Calculated properties

Lu₃AsSe₃ (space group R3m, no. 160) by PET-OMat-S (machine-learned potential) → V/N 24.1 A^3/atom